crystal & symmetry & method & remark & E$_{form}$ [eV per atom] & lab value \\
\hline
Mo4Al2CN & P-3m1 & MACE-MPA-0 (machine-learned potential) & - & -0.19 & - \\
manganese sulfide MnS$_2$ & P$\bar{1}$ & DFT (PBE) & doubtful: it includes the strain energy of another functional's geometry & -0.58 & MnS2 (Pa-3): formation enthalpy -53.5 kcal/mol (298 K) \\